DFT results

Task: estimate the revTPSS result for SrAl₂S₄ (space group I422) (remark: doubtful).
Answer: conduction-band effective mass 0.48 mₑ

Q: What does HSE06 give for Cs₂PtCl₂Br₂ (space group Pmm2) (remark: doubtful)?
A: The conduction-band effective mass is 0.96 mₑ.

Q: What does r2SCAN give for Li₂ZnSnSeTe₃ (space group Cm)?
A: The conduction-band effective mass is 0.25 mₑ.

Task: estimate the PBEsol+SOC result for MgPo (space group F-43m).
Answer: conduction-band effective mass 0.04 mₑ

Task: estimate the OFR2 result for CuCd₂GaSe₄ (space group I-4) (remark: doubtful: the gap is so narrow that the bands may be inverted).
Answer: conduction-band effective mass 0.04 mₑ

Q: What does TM give for NaAg₂BiBr₆ (space group R3)?
A: The conduction-band effective mass is 1.02 mₑ.

Q: What does r2SCAN+SOC give for RbLiNa₂SeS (space group Imm2)?
A: The conduction-band effective mass is 0.32 mₑ.

Q: What does TASK give for Y2S2Se (space group Immm)?
A: The conduction-band effective mass is 0.54 mₑ.

Q: What does r2SCAN give for Sc₂MgO₄ (space group R3m)?
A: The conduction-band effective mass is 0.81 mₑ.

Q: What does LDA give for Sc2InGaO6 (space group P-3m1)?
A: The conduction-band effective mass is 0.29 mₑ.

Task: estimate the optB88-vdW result for LiNbO3-type MgTiO₃ (remark: doubtful).
Answer: conduction-band effective mass 1.99 mₑ

Task: estimate the r2SCAN+D4 result for ordered Sr₀.₈Ba₀.₂S (space group I4/mmm).
Answer: conduction-band effective mass 0.45 mₑ

Q: What does TASK give for Ba₂AlNbO₆ (space group Fm-3m) (remark: doubtful)?
A: The conduction-band effective mass is 1.13 mₑ.

Q: What does PBEsol give for NaCu₂VSe₄ (space group P-42m) (remark: doubtful)?
A: The conduction-band effective mass is 2.45 mₑ.

Q: What does r2SCAN give for PbGaAlTe4 (space group P4/nbm)?
A: The conduction-band effective mass is 0.10 mₑ.

Q: What does PBEsol give for RbScTe₂ (space group P6₃/mmc)?
A: The conduction-band effective mass is 0.59 mₑ.

Q: What does r2SCAN give for SrLiAs (space group P-6m2)?
A: The conduction-band effective mass is 0.78 mₑ.

Q: What does PBEsol give for Te2AsPSe (space group C2/m) (remark: doubtful: the gap is so narrow that the bands may be inverted)?
A: The conduction-band effective mass is 0.09 mₑ.

Q: What does r2SCAN+D4 give for Ba₂Ag₂O₃ (space group C2/m)?
A: The conduction-band effective mass is 0.72 mₑ.

Task: estimate the r2SCAN+rVV10 result for Sn3GeS6Se2 (space group P3m1).
Answer: conduction-band effective mass 0.42 mₑ

Q: What does PBEsol give for BaZrWO₆ (space group P312)?
A: The conduction-band effective mass is 2.21 mₑ.

Q: What does LDA give for LiTlZrF₆ (space group P312)?
A: The conduction-band effective mass is 1.46 mₑ.

Q: What does r2SCAN+SOC give for FrLuSe₂ (space group R-3m)?
A: The conduction-band effective mass is 0.43 mₑ.

Q: What does r2SCAN give for Ba₂Y₂Ag₂SeS₅ (space group Cm)?
A: The conduction-band effective mass is 0.46 mₑ.

Task: estimate the PBEsol result for GaAl₂As₃ (space group C222) (remark: doubtful).
Answer: conduction-band effective mass 0.11 mₑ

Task: estimate the LDA result for ZnGa₂HfN₄ (space group I-42m).
Answer: conduction-band effective mass 0.37 mₑ

Q: What does HSE06 give for MgCdSn₂As₄ (space group I-4)?
A: The conduction-band effective mass is 0.06 mₑ.

Q: What does rVV10 give for InGeS3 (space group P-31m)?
A: The conduction-band effective mass is 0.22 mₑ.

Q: What does MS-PBEl give for Cd₃PFI₂ (space group Pm)?
A: The conduction-band effective mass is 0.23 mₑ.

Task: estimate the LDA result for RbMgN₃O₆ (space group R3).
Answer: conduction-band effective mass 3.34 mₑ

Q: What does AM05 give for Al₄N₃P (space group Cm)?
A: The conduction-band effective mass is 0.27 mₑ.

Q: What does r2SCAN give for AlPbO₃ (space group P-31m)?
A: The conduction-band effective mass is 0.14 mₑ.